Simulation summary

At the HSE06 level, a two-dimensional structure of Ge2S3Se shows a conduction-band effective mass of 0.27 m_0.
At the r2SCAN level, Cs2KVBr6 (space group #225) shows a net spin moment of 0.20 μB per atom.